RPBE on r²SCAN+rVV10 geometries predicts that a monoclinic P21/c ZrO$_{2}$ (001) film sandwiched between short-circuited Rh(110) electrodes (8 cation planes thick, clamped to the polar phase's lattice, twofold axis a along the polar phase's long axis, fcc Rh strained to fit the film, abrupt single-domain model) (remark: not checked against measurements) has a relative energy (same capacitor with a polar film = 0) of -96 meV per formula unit and an interface-and-field contribution to the energy relative to the polar capacitor of -0.24 J/m².